Formula; Space group; Method; zz component of the Ti electric-field-gradient tensor in its principal axis system [×10²¹ V/m²]; EFG asymmetry parameter η at the Ti site; Absolute value of the nuclear quadrupole coupling constant of titanium [MHz]; Frequency of the uppermost Ti NQR line [MHz]; zz component of the Si electric-field-gradient tensor in its principal axis system [×10²¹ V/m²]; EFG asymmetry parameter η at the Si site
Ti2Zn5Si; Pbam; r2SCAN; 0.86; 0.21; 5.12; 1.09; 6.22; 0.13